When ScAl₂InN₄ (Pmmm) is calculated with DFT (r2SCAN), the cell volume per atom is 10.4 Å³/atom.